DFT results

Compound; System; Functional; Remark; ⁷¹Ga quadrupole coupling C_Q (eQV_zz/h) [MHz]
amorphous Ga2O3; "Ga atom (bonded to 5 O; 3.22 Å from the defect) at an O vacancy holding two H (charge +2; as one H on metal and a hydroxyl; the missing O was bonded to 3 Ga; nearest metals Ga at 1.8 Å, Ga at 1.9 Å, Ga at 2.2 Å, Ga at 2.8 Å and Ga at 2.9 Å)"; LAK on r²SCAN geometries; "such values missed their lab check; a learned potential made the glass"; -8.3
amorphous InGaZnO4; "Ga atom (bonded to 4 O; 3.43 Å from the defect) at an O vacancy (charge +2; the missing O was bonded to 1 In, 1 Ga and 2 Zn; nearest metals Zn at 1.9 Å, Ga at 2.4 Å, Zn at 2.5 Å, In at 2.6 Å and Ga at 3.4 Å)"; LAK on r²SCAN geometries; "such values missed their lab check; a learned potential made the glass; includes a lasting rearrangement of the glass"; -16.3
amorphous In-Ga-Zn oxide (In:Ga:Zn = 5:1:6); "Ga atom (bonded to 4 O; 3.09 Å from the defect) at interstitial H (charge -1; as H on metal; nearest metals Zn at 1.7 Å, In at 2.0 Å, In at 2.6 Å, Zn at 3.0 Å and Ga at 3.1 Å)"; HSE06 on r²SCAN geometries; "such values missed their lab check; a learned potential made the glass; usually not the lowest form at this charge"; -15.8